Calculated properties

Within HSE06 hybrid DFT, interstitial Co in wurtzite GaN [P63mc] (charge +1, spin 1, about C3v symmetry, nucleus: Ga with 4 N at 1.94 to 1.95 Å, 4.06 Å from the atom with the most spin, mean of 3 alike) is found to have a quadrupole coupling eQVzz/h of ⁶⁹Ga of 7.15 MHz, a field-gradient asymmetry η of 0.21, a net spin on the atom (in its Voronoi cell) of 0.009 electrons, a net s spin on the atom (in its PAW sphere) of 0.005 electrons and a net p spin on the atom (in its PAW sphere) of 0.006 electrons.